DFT results

At the TASK level, a missing oxygen atom near the interface of o-Hf₀.₅Zr₀.₅O₂(100) on a-SiO₂ (5.9 Å into orthorhombic Hf₀.₅Zr₀.₅O₂ from interface 1, site bonded to 1 Hf + 2 Zr) (remark: one site in one model; the same calculation in HSE06 missed its lab check) shows an E(+2/+1) − E_v, orthorhombic Hf₀.₅Zr₀.₅O₂ of 3.18 eV, an E(+1/0) − E_v, orthorhombic Hf₀.₅Zr₀.₅O₂ of 3.70 eV, an E(0/-1) − E_v, orthorhombic Hf₀.₅Zr₀.₅O₂ of 4.63 eV and an E(-1/-2) − E_v, orthorhombic Hf₀.₅Zr₀.₅O₂ of 4.66 eV.